DFT results

Q: What does r2SCAN ΔSCF on r2SCAN+rVV10 geometries give for an N atom (bonded to N, and to Ru of the surface) of intact adsorbed N2O on 0.25 ML O(hcp)/Ru(0001)-(2×2) (surface concentration Γ = 0.99 nm⁻²) (remark: at best metastable, as a reacted form is lower)?
A: The binding energy Eb of the nitrogen 1s level with respect to the Fermi energy after calibration to one experimental line is 400.53 eV.